Simulation summary

formula	symmetry	functional	cell volume per atom [Å3/atom]
Hf2Ta2S3Se5	Pm	rev-vdW-DF2	22.2